DFT results

With transition-state theory on optB88-vdW//r2SCAN+rVV10 (no better than guessing on published processes), we obtain for the initial uptake of tetraisopropoxohafnium after the inhibitor aniline (100 Pa; a layer with a one-molecule gap in each cell wherever it stays) on bare Cu(111) versus amorphous SiO2 with 4.1 OH per nm² (precursor at 10 Pa) (remark: r2SCAN+rVV10 missed its lab check on sticking probabilities; first steps on ideal surfaces, not a film's selectivity; one patch of a glass that a learned potential made; the slab has a lower form; this approach missed its lab check on selectivity; uptake on Cu(111) is rough) a log10[uptake rate on Cu(111) / uptake rate on SiO2] at 150 °C of 0.0.